First-principles data

Within r2SCAN, oxygen interstitial (O_i) in amorphous InGaZnO$_4$ (at a site where it rests at charge 0 as a peroxide ion, with O bonded to Ga at 1.85 Å, In at 2.28 Å, In at 2.29 Å, and O bonded to Zn at 1.96 Å, In at 2.22 Å, Fermi level at the conduction band minimum, against ½O2) (remark: a learned potential made the glass; not checked against measurements, and a related check on crystals missed; one site in one model) is found to have a formation energy (charge 0) of 1.15 eV and a formation energy (charge -2) of -0.55 eV.
Within rev-vdW-DF2, Mn(CO)4(NO) (solid) (crystalline molecular solid, C2/c symmetry, primitive-cell Z = 2) (remark: the crystal's bond lengths may be wrong, to judge by measurements) is found to have a density of 1.911 g/cm³, a lattice constant along the unique axis of 6.579 Å and a lowest optical phonon wavenumber at Γ of 36 cm-1.
Within r2SCAN, an O atom (bonded to 2 In and 1 Ga; 3.24 Å from the defect) at interstitial H (charge -1; as H on metal; nearest metals In at 1.8 Å, Zn at 2.0 Å, In at 2.8 Å, Ga at 2.9 Å and Zn at 3.2 Å) in amorphous 1:3:2 indium-gallium-zinc oxide (remark: such values missed their lab check; a learned potential made the glass; usually not the lowest form at this charge) is found to have a quadrupole coupling C_Q of ¹⁷O of 3.24 MHz and a field-gradient asymmetry η of 0.43.
Within transition-state theory on r2SCAN+rVV10, AsH3 adsorbed on H-terminated Si(100)-(2×1), one H per surface dimer atom (supercell area 1.18 nm², p$_{gas}$ = 10 Pa) (remark: not checked against measurements) is found to have a log10 of the equilibrium fractional coverage by the intact molecule, ignoring reactions (250 °C) of -9.2.
the fourth intermediate in the aqueous cleavage of the Si-N bond of Si(NH2)2F-NHSiH3 (a cluster model of silicon nitride) by F⁻ (4 further explicit waters, etchant at 1 mol/L, associative path; at this point: adduct) was studied in ωB97M-V/SMD//B3LYP-D4, where its Si-N Wiberg bond order (bond to the leaving group) equals 0.39, its intrinsic atomic orbital charge on the central Si equals 1.84 e, its intrinsic atomic orbital charge on the leaving N equals -0.93 e and its Si-O Wiberg bond order (new bond) equals 0.57.
the sublimation Mg2(thd)2(dmamp)2(s) → Mg2(thd)2(dmamp)2(g) (1 formula unit per primitive cell of the P-1 molecular crystal) was studied in r2SCAN-D4//rev-vdW-DF2 (remark: the same calculation in rev-vdW-DF2 missed its lab check on differences between like compounds), where its static sublimation energy (no vibrations) equals 148.6 kJ/mol, its sublimation enthalpy at 298 K (estimated as the static energy minus 2RT) equals 143.7 kJ/mol and its D4 dispersion part of the static sublimation energy equals 115.4 kJ/mol.
Within LDA, perovskite BaTiO3 ((111) film at +2% biaxial strain, space group Cm, pseudocubic axes a ≤ b ≤ c, single domain at 0 K and fixed strain) (remark: the same calculation in r2SCAN+rVV10 missed its lab check; the cell is polar, so this may be a frozen ferroelectric's response) is found to have a mean static permittivity of 48.2, a static permittivity normal to the film of 47.6, a static permittivity along a of 44.8, a static permittivity along b of 49.7 and a static permittivity along c of 50.2.
Within detailed balance with unit sticking on rev-vdW-DF2, HCN adsorbed on W(110) (remark: this method missed its lab check on binding energies) is found to have a log10 of the desorption rate constant in s⁻¹ (200 °C) of -20.9, a log10 of the desorption rate constant in s⁻¹ (300 °C) of -14.3 and a log10 of the desorption rate constant in s⁻¹ (400 °C) of -9.6.
Within ωB97M-V/SMD//B3LYP-D4 with no outer waters, the aqueous half-reaction [CrO3Cl2]²⁻ + H2O + 3 H⁺ + 3 e⁻ ⇌ [CrCl2(OH)3(H2O)]²⁻ (remark: this method missed its lab check; the method's mean absolute error on like measurements is 0.49 V) is found to have a standard reduction potential vs SHE of 1.41 V.
Within optB88-vdW//rev-vdW-DF2, formation of cyclo[CCH(O)CHCHCHCH]* and H* from cyclo[CH(O)CHCHCHCHCH]* on the Ru(10-11) facet (remark: not checked against measurements) is found to have a reaction energy (each species adsorbed separately) of 0.13 eV.
Within LDA, an α-In2Se3-type monolayer of Ga2S3 in its polar form (the polar form is taken with its fourfold metal below and sixfold above, doped by two symmetric gates, carriers at 300 K, atoms held fixed, steps are vacuum above minus below, each extrapolated to the plane midway between the outermost atoms) (remark: not checked against measurements) is found to have an electrostatic potential step with 10×10¹³ holes per cm² of -1263.9 mV, an electrostatic potential step with 3×10¹³ holes per cm² of -1441.9 mV, an electrostatic potential step with 1×10¹³ holes per cm² of -1490.8 mV, an electrostatic potential step with no carriers of -1514.8 mV, an electrostatic potential step with 1×10¹³ electrons per cm² of -1513.2 mV and an electrostatic potential step with 3×10¹³ electrons per cm² of -1506.5 mV.
Within ωB97X-D3(BJ), the product complex of the gas-phase reaction RuCp2 + SiCl(OSiH3)3 → RuCpCl + Si(OSiH3)3(cyclo[CHCHCHCHCH]) (singlet; second reactant: a molecular model of a chloride; surface modeled: silica) is found to have an entropy at 298 K and 1 bar relative to the separated reactants of -197.1 J/(mol K), a Ru-Si distance (additional bond between the two reactants) of 2.20 Å, a Ru-Si Mayer bond order (additional bond between the two reactants) of 0.75, a Ru-H distance (shorter additional bond between the two reactants) of 1.71 Å, a Ru-H Mayer bond order (shorter additional bond between the two reactants) of 0.40 and a Ru-H distance (longer additional bond between the two reactants) of 1.72 Å.
the loss of one H atom from adsorbed NH$_3$ to the Co(0001) surface, leaving NH$_2$* and H* was studied in harmonic transition-state theory on optB88-vdW//rev-vdW-DF2 (remark: the same calculation in rev-vdW-DF2 missed its lab check on barriers), where its log10 of the forward rate constant in s⁻¹ (200 °C) equals 1.6, its log10 of the forward rate constant in s⁻¹ (300 °C) equals 3.5, its log10 of the forward rate constant in s⁻¹ (400 °C) equals 4.8, its log10 of the backward rate constant in s⁻¹ (300 °C, per site at unit coverages) equals 2.8 and its log10 of the reaction probability per collision from the gas (300 °C) equals -4.7.
Within r2SCAN + harmonic transition-state theory, a regular O atom near the interface of amorphous Al2O3 on amorphous In3GaZn2O8 (1.4 Å into the amorphous Al2O3 from interface 2, total charge +1, reaction: O-H → H on another O, sought towards the channel's middle) (remark: one path at one site in one model; may include a change elsewhere in the stack; only H's modes are counted, with one too many at the saddle; no tunnelling; not checked against measurements) is found to have a kinetic isotope effect on the forward rate, hydrogen over deuterium (at 125 °C) of 2.0, a kinetic isotope effect on the forward rate, hydrogen over deuterium (at 400 °C) of 1.5, a kinetic isotope effect on the reverse rate, hydrogen over deuterium (at 125 °C) of 1.8 and a kinetic isotope effect on the reverse rate, hydrogen over deuterium (at 400 °C) of 1.4.
Within a collision-limit estimate on ωB97M(2)//PBE0-D3(BJ), the gas-phase reaction Ta(CF3)F4 → TaF4 + CF3 (remark: not checked against measurements) is found to have a log10 of an upper bound on the high-pressure rate constant in s⁻¹ (200 °C) of -9.9, a log10 of an upper bound on the high-pressure rate constant in s⁻¹ (300 °C) of -4.9 and a log10 of an upper bound on the high-pressure rate constant in s⁻¹ (400 °C) of -1.4.
orthorhombic Pbca (antipolar) ZrO$_2$ doped with V at a 12.5% cation-site fraction, charge balanced by cation vacancies at a 3.12% cation-site fraction (0 GPa, Zr$_{27}$V$_4$O$_{64}$ quasirandom supercell, single configuration) was studied in r2SCAN+rVV10, where its mean Bader charge of V equals 2.32 e, its mean Bader charge of Zr equals 2.68 e and its mean Bader charge of O equals -1.28 e.
Within RPBE//rev-vdW-DF2, the reaction Rh(C2H4)2(Cp)* → Rh(C2H4)(Cp)* + C2H4* on Al/Rh-terminated RhAl(110) (remark: only an estimate, as no saddle converged; the reactant is unbound in this method, so this means little) is found to have an activation barrier from the adsorbed reactant of 1.39 eV.
the loss of one H atom from adsorbed CH$_2$NH$_2$ to the Cu(111) surface, leaving CHNH$_2$* and H* was studied in optB88-vdW//rev-vdW-DF2 (remark: the same calculation in rev-vdW-DF2 missed its lab check), where its activation barrier from the adsorbed reactant equals 1.10 eV.
An O atom (in C9H17HfN2O3; bonded to C and O) of the adsorbed product of the step O-Hf(C5H5)(NMe2)2* + O3 → O-Hf(NMe2)2(C5H5O3)* (earlier: HfCp(NMe2)3 binds at O-H and loses NMe2 as HNMe2) on silanol-terminated SiO$_2$ (α-cristobalite, (101) face) with 4.9 single ≡Si–OH sites per nm² (coverage = 0.61/nm2) was studied in r2SCAN ΔSCF on r2SCAN+rVV10 geometries (remark: not checked against measurements; the product may have lower forms; less sure, as electrons probably drifted into a level that the hole pulls down), where its core-level O 1s binding-energy shift (relative to O bonded to O in gaseous O3) equals -2.88 eV and its final-state (screening) part of the O 1s shift (relative to O bonded to O in gaseous O3) equals -1.81 eV.
Within r2SCAN, interstitial H at the metastable form of the coincidence interface of C54 TiSi2(001) with N-terminated wurtzite AlN(000-1) (one solute atom per 0.79 nm², matched at 4:9 surface cells, rotated by 0.1°, AlN strained by 2.5% and 1.9%, with a the shortest axis and c the longest) (remark: this method missed its lab check; an idealized interface, with no sites tried inside the AlN; the clean interface may be only metastable; the conductor would break within itself first; includes a transfer of charge that parted faces wouldn't have) is found to have a Rice-Wang change in the work of separation per solute atom (negative if embrittling) (solute on the AlN fracture surface) of -2.07 eV and a change in the work of separation per area (solute on the AlN fracture surface) of -0.42 J/m².
Within HSE06, interstitial Al in C in Fd-3m (charge -1) (remark: from a small supercell, whose images affect the defect strongly) is found to have a distance from Al to C (the nearest C) of 1.76 Å, a stretching force constant between Al and C (the nearest C) of 28.7 eV/Å², a distance from Al to C (the 2nd nearest C) of 1.85 Å, a stretching force constant between Al and C (the 2nd nearest C) of 15.6 eV/Å², a distance from Al to C (the 3rd nearest C) of 1.85 Å and a stretching force constant between Al and C (the 3rd nearest C) of 17.2 eV/Å².
rutile TiO$_2$ with 7 Ti replaced by Sn in a supercell of 8 formula units (one quasi-random cell, stress-free, space group Immm) was studied in r2SCAN+rVV10 (remark: not checked against measurements), where its mean bond length of Sn equals 2.058 Å, its shortest bond of Sn equals 2.034 Å, its effective coordination number of Sn equals 6, its largest displacement of Sn from its ideal site equals 0.03 Å, its mean bond length of Ti equals 1.981 Å and its shortest bond of Ti equals 1.974 Å.
the gas-phase dissociative ionization e⁻ + Ga(iPr) → Ga + iPr⁺ + 2 e⁻ was studied in r2SCAN-D4//ωB97X-D3(BJ) (remark: not checked against measurements), where its thermochemical threshold energy at 0 K equals 9.44 eV.
Within LC-ωPBE-D3(BJ)/SMD//B3LYP-D4, the aqueous cleavage of the Si-N bond of Si(CH3)3-NHSiH3 (a cluster model of SiCN) by water (helped by H3PO4) (3 further explicit waters, etchant at 1 mol/L, direct path with no adduct) (remark: this method missed its lab check; the change with temperature is unreliable; ωB97M-V's Si-N barriers are far below those from measured etch rates) is found to have a log10 of the Eyring rate per bond in s⁻¹ (80 °C, 1 mol/L of etchant) of 4.2 and a log10 of the Eyring rate per bond in s⁻¹ (160 °C, 1 mol/L of etchant) of 4.0.
Within B2GP-PLYP-D3(BJ)//ωB97X-D3(BJ), the gas-phase dissociative electron attachment e⁻ + GeMe3(CH2Ph) → GeMe2(CH2Ph)⁻ + CH3 (remark: not checked against measurements) is found to have a thermochemical threshold energy at 0 K of 1.90 eV.
an isolated pair of neutral Sb and Pb atoms (lowest electronic state found, relative to the separate atoms) was studied in scalar-relativistic MP2 (remark: not checked against measurements), where its interaction energy (0.9 Å apart) equals 579.9 eV, its interaction energy (1 Å apart) equals 367.4 eV and its interaction energy (1.1 Å apart) equals 234.0 eV.
Within transition-state theory on r2SCAN+rVV10, the reaction Mo(NtBu)2(NMe2)2 → Mo(NtBu)2(NMe2)* + NMe2* (Mo(NtBu)2(NMe2)2 = bis(tert-butylimido)bis(dimethylamido)molybdenum) at a full inhibitor layer of aniline (bound by aniline → C6H6N* + ½ H2; 2.6 per nm²), less one molecule per cell, on Mo (110), bare (supercell area 1.54 nm², p$_{gas}$ = 10 Pa) (remark: not checked against measurements; an unconfirmed saddle; with estimated vibrations) is found to have a log10 of the prefactor of the reaction from the adsorbed state in s⁻¹ (250 °C) of 8.5 and a log10 of the rate constant of the reaction from the adsorbed state in s⁻¹ (250 °C) of 7.3.
the reaction TaHCl$_3$(g) → TaCl$_3$(g) + H(g) was studied in r2SCAN-D4//ωB97X-D3(BJ) (remark: not checked against measurements; a ground state's spin is unsure), where its bond dissociation energy at 0 K equals 2.81 eV.
Within B3LYP-D4/C-PCM, the first transition state in the aqueous cleavage of the Si-Si bond of Si(SiH3)F2-SiH3 (a cluster model of silicon) by water (helped by NH3) (3 further explicit waters, etchant at 1 mol/L, associative path; at this point: Si-O forms and 2 H transfers) is found to have a Si-Si distance (bond to the leaving group) of 2.354 Å, a magnitude of the imaginary frequency of 593 cm-1, a Si-O distance (forming bond) of 1.972 Å and an angle between the forming bond and the bond to the leaving group of 88 degrees.
The step along [011] on the Al-terminated (100) surface of ruthenium monoaluminide in Pm-3m (unreconstructed, one layer high, from the vicinal (6 -1 1) surface with terraces 12.6 Å wide, third lowest-energy edge termination in PBEsol at midway chemical potentials, whose least coordinated atom is Al with 7 neighbours, with 1 fewer Al atom per period than the crystal and its terraces would have, for the Ru atom with 8 neighbours within 3.09 Å) was studied in PBEsol, where its outward displacement from the bulk site (normal to the vicinal surface) equals -0.11 Å, its mean change in its bond lengths from the bulk equals -2.6 % and its centre of its occupied d states (relative to the Fermi level) equals -1.72 eV.
Within LAK ΔSCF on r2SCAN geometries, a Ga atom (with a share of the trapped electrons; neighbours O at 1.86, 1.90 and 1.98 Å; nearest metal In at 2.62 Å; 3.84 Å from the defect) at interstitial H (charge -1; as a hydroxyl; nearest metals Zn at 2.4 Å, Zn at 2.5 Å, In at 2.6 Å, In at 2.6 Å and In at 2.7 Å) in amorphous 2:1:3 indium-gallium-zinc oxide (remark: not checked against measurements; a learned potential made the glass; metals trap two of the electrons, and in HSE06 such forms are almost never as stable as charge +1; includes a lasting rearrangement of the glass; without the cell's charged background, about 0.2 eV higher per unit of positive charge) is found to have a core-level Ga 2p binding-energy shift (relative to its element's mean in the defect-free film) of -0.30 eV.
a Ga dangling bond (backed by three N) near the interface of Si3N4 on the polar faces of GaN (0.6 Å into the GaN from interface 1, the Ga face, (0001), of GaN against Si3N4, total charge 0, reaction: Ga-H → bare Ga + H on a nearby anion) was studied in RPBE (remark: one path at one site in one model; not checked against measurements), where its forward barrier equals 1.28 eV, its reverse barrier equals 0.21 eV and its reaction energy (final less initial state) equals 1.08 eV.